{"compound": "Pt6Si5", "space_group": "P21/m", "method": "r2SCAN", "bulk modulus B [GPa]": 198}
{"compound": "ordered Ge0.5Si0.5C", "space_group": "P3m1", "method": "r2SCAN", "net magnetic moment μ [Bohr magnetons per atom]": 0.0}
{"compound": "pyrite-type NiSe2", "space_group": "Pa-3", "method": "HSE06", "theoretical VBM–CBM gap [eV]": 1.6}
{"compound": "KHgZnF6", "space_group": "F-43m", "method": "r2SCAN", "v_F (rms) [10⁵ m/s]": 4.10, "ω_p,a [eV]": 2.80, "plasma frequency for light polarized along b [eV]": 2.80, "plasma frequency along the c axis [eV]": 2.80}
{"compound": "SnGeSeS", "space_group": "Pmc21", "system": "temperature: 900, bands: hse06, carriers: electrons, doping: 19", "method": "r2SCAN's bands fitted to HSE06's (with spin-orbit coupling)", "HSE06+SOC band gap of the bands used [eV]": 1.30}
{"compound": "Zn(IO3)2", "space_group": "P21", "method": "r2SCAN+rVV10", "net magnetic moment μ [Bohr magnetons per atom]": 0.0}
{"compound": "Sc4TiN5", "space_group": "I4/m", "method": "PBEsol", "ρ [g/cm³]": 4.63, "formation energy with respect to competing phases [meV atom⁻¹]": 7, "density of states at the Fermi level [per eV per atom]": 0.17}
{"compound": "CsBiS2", "space_group": "C2/c", "method": "r2SCAN", "bulk modulus B [GPa]": 14}
{"compound": "Ba4Ir3O10", "space_group": "Cmce", "method": "r2SCAN", "bulk modulus B [GPa]": 108}
{"compound": "PaTe5", "space_group": "Cmcm", "method": "vdW-DF-cx", "V/N [A^3/atom]": 30}
{"compound": "(115) CaAg4Al8Si surface", "space_group": "P4mm", "method": "r2SCAN", "surface energy [J m⁻²]": 1.1}
{"compound": "ScPd2Au", "space_group": "P4/mmm", "method": "r2SCAN+rVV10", "theoretical VBM–CBM gap [eV]": 0.0}
{"compound": "Sc7ZrNb2N10", "space_group": "R-3m", "system": "spin-orbit: if heavy", "method": "r2SCAN", "phonon-limited resistivity at 300 K along the most conductive direction (r2SCAN, with any spin-orbit correction) [micro-ohm cm]": 37.12, "ratio of worst-direction to best-direction resistivity in r2SCAN, after any SOC correction": 11.19, "r2SCAN Ziman electron-phonon resistivity at 77 K, SOC-corrected where applicable [micro-ohm cm]": 2.73, "r2SCAN phonon-limited temperature coefficient of resistivity α at 300 K with any correction for spin-orbit coupling [% per K]": 0.481, "τ_Drude (300 K, r2SCAN, SOC-corrected where applicable) [fs]": 14.7, "r2SCAN plasma energy including any spin-orbit correction [eV]": 2.50}
{"compound": "CsAl5S8", "space_group": "I-4m2", "method": "r2SCAN", "theoretical smallest direct gap [eV]": 3.35}
{"compound": "ZrN", "space_group": "R-3m", "method": "phonons alone in r2SCAN, at 300 K", "electronic mean free path ℓ at T = 300 K calculated with r²SCAN [nm]": 4.3}
{"compound": "PbCoGeO4", "space_group": "P63", "system": "temperature: 300", "method": "Boltzmann equation in r2SCAN+U", "remark": "without scattering by spins", "average lattice thermal conductivity at 300 K from the Boltzmann transport equation with r2SCAN+U [W/(m K)]": 0.91, "lowest directional κ_L at 300 K (r2SCAN+U, phonon BTE) [W/(m K)]": 0.83, "r2SCAN+U Boltzmann-transport phonon thermal conductivity anisotropy factor (highest/lowest direction) at T = 300 K": 1.14}